NaCl-type HfC, (110) surface, top layer HfC, then HfC by DFT (r2SCAN) → work function φ 3.5 eV [experiment: HfC (Fm-3m): work function 3.4 eV]